Crystal  Symmetry  Theory  Voigt–Reuss–Hill shear modulus [GPa]  Polycrystalline Young's modulus (Hill) [GPa]  νH  Polycrystalline P-wave velocity [km/s]  Shear sound speed (polycrystalline) [km/s]  θD^el [K]
Cd3Cu  Pmm2  PET-OMAD-S (machine-learned potential)  34.53  91.15  0.320  3.729  1.920  245.3